DFT results

Q: What does r2SCAN+rVV10 give for the reaction O-[C3H9Si]* + MoO2Cl2 → O-MoOCl2(O[C3H9Si])* at a full inhibitor layer of (dimethylamino)trimethylsilane (bound by SiMe3(NMe2) + H* → SiC3H9* + C2H7N; 2.5 per nm²), less one molecule per cell, on (101) surface of α-cristobalite SiO2 with 4.9 single Si-OH groups per nm² (surface cell area 1.63 nm²)?
A: The shorter of the two reacting Si-O distances at the TS is 1.92 Å, the reacting Si-O distance at the transition state (longer of two) is 2.08 Å and the length of the reacting Mo–O bond in the transition-state structure is 2.23 Å.

Q: What does harmonic transition-state theory on RPBE//rev-vdW-DF2 give for the reaction acac* + HCOOH* → Hacac* + HCOO* on Mo(321) (Hacac: acetylacetone (enol), acac: acetylacetonate) (remark: the barrier may be too low, as DFT didn't follow the whole path)?
A: The log10 of the forward rate coefficient in s⁻¹ per surface site at 200 °C, for unit coverages of the reactants is -5.6, the log10 of the forward rate coefficient in s⁻¹ per surface site at 300 °C, for unit coverages of the reactants is -2.6, the log10 of the forward rate coefficient in s⁻¹ per surface site at 400 °C, for unit coverages of the reactants is -0.5 and the log10 of the reverse rate constant in s⁻¹ at 300 °C, per site at unit coverages is -7.1.